{"compound": "tetragonal (P42/nmc) ZrO2 with Ge on 12.5% of the cation sites, with the dopants filling adjacent cation planes in turn, normal to the polar phase's b axis", "system": "stress-free, Zr28Ge4O64 cell", "method": "r2SCAN", "remark": "the same calculation in r2SCAN+rVV10 missed its lab check; the monoclinic phase is strongly distorted", "energy relative to the monoclinic phase [meV per formula unit]": -1.2}